Computed values

crystal; space group; method; remark; energy of mixing ΔE_mix (reference states: ZrPt8 and ZrNi8, both in space group I4/mmm) [meV per atom]
orthorhombic ZrNi5Pt3; No. 44; DFT (r2SCAN); doubtful; -70.09
orthorhombic ZrNi6Pt2; No. 71; N12; doubtful: it includes the strain energy of another functional's geometry; -37.20